Computed values

uncovered GaSb (110) crystal face, etch step *Ga + *SbH2 + HCl(g) → *Ga-Cl + SbH3(g) (HCl turning SbH2 into SbH3; once the site has reacted with 2 HCl), 1.58 nm² cell by r²SCAN+rVV10 (remark: the saddle covers only a later part of the step) → zero-point correction to the activation barrier (from the adsorbed state) -0.05 eV, zero-point correction to the transition-state energy (relative to the separated reactants) -0.03 eV